{"compound": "lonsdaleite elemental silicon", "system": "shear strain of +1.5% between the [11-20] and [0001] directions", "method": "r²SCAN", "remark": "doubtful", "mean electron effective mass [m_e]": 0.27, "experiment": "unstrained Si (phase not stated): electron mass = 0.19 m_e (light electrons (smaller of two masses))"}
{"compound": "monoclinic MnCoLiAu6", "space_group": "#8", "method": "HSE06", "remark": "doubtful: the cells may be in different spin or electronic states, so their differences needn't come from the stated change", "net magnetic moment [μB/atom]": 0.80}
{"compound": "hexagonal Ta4Al23", "space_group": "#194", "method": "PBEsol", "volume [Å³/atom]": 17.1}
{"compound": "fluorite-type iron disilicide", "system": "shear strain of +3% between the [110] and [001] directions", "method": "r²SCAN", "calculated band gap [eV]": 0.00, "experiment": "unstrained FeSi2 (orthorhombic β, Cmce): band gap = 0.85 eV (298 K, direct)"}
{"compound": "cubic carbon monoxide", "space_group": "#216", "method": "HSE06", "density of states within about 0.2 eV of the Fermi level [states/eV per atom]": 0.110}
{"compound": "triclinic C8H6Br4", "space_group": "#2", "system": "external pressure of 6 GPa", "method": "rVV10", "calculated smallest direct gap [eV]": 2.626}
{"compound": "monoclinic Zr2Ti2C3", "space_group": "#12", "method": "PBEsol", "formation energy [eV/atom]": -0.87}
{"compound": "Pb2TiRuO6", "space_group": "P4/mmm", "method": "vdW-DF-C09", "remark": "doubtful: it includes the strain energy of another functional's geometry", "formation energy [eV/atom]": -1.90}
{"compound": "ZrTi3Co2Pb2", "space_group": "Pm", "method": "MS-B86bl", "density of states within about 0.2 eV of the Fermi level [states/eV per atom]": 0.786}
{"compound": "tetragonal CaFeCoC2", "space_group": "#119", "method": "PET-OMat-S (machine-learned potential)", "lowest optical phonon at the zone centre (negative if imaginary) [cm⁻¹]": 116.4}
{"compound": "Sr3Al", "space_group": "P4/mmm", "method": "PBEsol", "elastic constant C13 [GPa]": 14.21, "elastic constant C33 [GPa]": 23.33, "elastic constant C44 [GPa]": 14.13, "longitudinal speed of sound in a polycrystal [km/s]": 3.364, "transverse speed of sound in a polycrystal [km/s]": 1.963, "elastic Debye temperature [K]": 189.0}
{"compound": "orthorhombic Cd4Zn4Se7Te", "space_group": "#25", "system": "shear strain of +1.5% between the [001] and [100] directions", "method": "MS0", "calculated smallest direct gap [eV]": 0.994}
{"compound": "orthorhombic Ir4AgCu", "space_group": "#38", "method": "BLYP", "density of states within about 0.2 eV of the Fermi level [states/eV per atom]": 1.218}
{"compound": "Mg4Pt2GaSn", "space_group": "P-6m2", "method": "r²SCAN", "reflectance at 589 nm [%]": 49.56, "refractive index at 589 nm": 2.833, "extinction coefficient at 589 nm": 2.788, "refractive index at 193 nm": 1.302, "extinction coefficient at 193 nm": 1.755}
{"compound": "cubic NbCoCu4", "space_group": "#216", "method": "r²SCAN", "density of states within about 0.2 eV of the Fermi level [states/eV per atom]": 0.349}
{"compound": "monoclinic NbTa4PtAl2", "space_group": "#6", "method": "r²SCAN", "formation energy [eV/atom]": -0.37}